Crystal, Symmetry, Theory, θD from elastic constants [K]
Al3Ti6CN2, #12, DFT (PBEsol), 677.0
TaNbMo2 intermetallic, #123, DFT (PBEsol), 367.4